Simulation summary

Calculations on Zn₂Mo₃O₈ (#166) with r²SCAN+U yield a formation energy of -1.85 eV per atom. With r²SCAN+U, we obtain for Rb₂MnVF₆ (#225) a formation energy of -3.06 eV per atom. Calculations on Ba₂CeZrO₆ (#12) with DFT-r2SCAN yield a formation energy of -3.50 eV per atom. With DFT-r2SCAN, we obtain for NaGaH₈ (#82) a formation energy of -0.07 eV per atom. With DFT-HSE06, we obtain for SrCaAg2P2 (Pnnm) a formation energy of -0.81 eV per atom. Calculations on MgAu (#227) with DFT-PBE yield a formation energy of -0.43 eV per atom. With DFT-PBEsol, we obtain for Ba₂SrWO₆ (#14) a formation energy of -2.83 eV per atom. Calculations on MgRu₅Sn₄ (#166) with DFT-r2SCAN yield a formation energy of -0.15 eV per atom. With r²SCAN+rVV10, we obtain for RbSbTe₂ (#194) a formation energy of -0.60 eV per atom. With DFT-PBE, we obtain for Ti₆AlSn (#187) a formation energy of -0.28 eV per atom. With DFT-r2SCAN, we obtain for cobalt disilicide (#64) a formation energy of -0.34 eV per atom. In experiments on CoSi2 (Fm-3m), the formation enthalpy is -24.6 kcal/mol (298 K). Calculations on NaCa₄Mg₄In (#83) with DFT-r2SCAN yield a formation energy of -0.13 eV per atom.